Ru2YbBa3O9 [P6_3/mmc, No. 194] was studied in hybrid DFT (HSE06), where its theoretical bandgap energy equals 1.37 eV. LaNCl3 [P-1, No. 2] was studied in r2SCAN+rVV10, where its m*e (∥ layers) equals 4.0 mₑ, its m*_DOS (electrons) equals 6.2 mₑ, its conduction-band effective DOS at 300 K equals 3.8e+20 per cm³, its energy offset of the second conduction band from the first equals 0.17 eV, its hole mass equals 19 mₑ and its in-plane hole effective mass equals 14 mₑ. Within DFT (r2SCAN), AuLi3Na2O4 [C2/m, No. 12] is found to have a distance to the convex hull of 24 meV atom⁻¹, a cohesive energy of 3.66 eV atom⁻¹, a crystal density of 4.62 g/cm^3 and a ΔEf with SOC of -1.501 eV atom⁻¹. Within DFT (r2SCAN), ZrMoB3 [Cmcm] is found to have a width of the photon-energy range with hyperbolic dispersion of 0.00 eV and a mean interband ε″ (800–2500 nm) of 36. YRuRhGa2 [I-4m2] was studied in DFT (r2SCAN), where its interband ε2 at 0.5 eV equals 92, its interband ε2 at 0.75 eV equals 65, its interband ε2 at 1 eV equals 33, its interband ε2 at 1.25 eV equals 27, its interband ε2 at 1.5 eV equals 22 and its interband ε2 at 2 eV equals 19. Within DFT (r2SCAN), IrSnP [P21/c] is found to have a bare intraband plasma frequency ħω_p of 3.16 eV, a minimum unscreened plasma energy over polarizations of 2.51 eV, a lowest bulk plasmon energy of 18.99 eV, a solar energy absorption of an opaque layer of 50 %, a light transmittance τv of a 10 nm layer of 41 % and a width of the photon-energy range with hyperbolic dispersion of 0.00 eV. Within hybrid DFT (HSE06), Er2SiBr2 [P-3m1, No. 164] (remark: 4f levels left out) is found to have a theoretical direct band gap of 0.76 eV. Ni2YGeP [I4mm, No. 107] was studied in DFT (r2SCAN), where its n(Y 4d) per atom summed over filled states equals 2.2, its occupied Y 4d band center relative to the Fermi level equals -3.19 eV, its n(Ni 3d) per atom summed over filled states equals 8.9, its occupied Ni 3d band center relative to the Fermi level equals -2.26 eV, its n(Ge 4s) per atom summed over filled states equals 1.4 and its occupied Ge 4s band center relative to the Fermi level equals -9.55 eV. Within r2SCAN + SOC, YAgK2Cl6 [P2_1/c, No. 14] is found to have an energy separation of the spin-split valence bands of 0.00 meV, a valence-band spin-splitting constant of 0.00 eV Å, a spin-orbit-induced spin splitting in the conduction band of 0.00 meV and a SOC-induced spin-splitting parameter α (conduction band) of 0.00 eV Å. Sn6Fe6Ho [Immm, No. 71] was studied in DFT (r2SCAN), where its μ_net without 4f moments equals 0.00 μB per formula unit. Within DFT (r2SCAN), Fe3AuAl4 [P4/mmm] is found to have a crystal density of 7.47 g/cm^3. Within DFT (r2SCAN), Zn5Pt3Sr2 [Ibam, No. 72] is found to have a ⟨V_Bader⟩(Sr) of 18.2 Å^3, a ⟨V_Bader⟩(Pt) of 26.6 Å^3 and a ⟨V_Bader⟩(Zn) of 15.8 Å^3.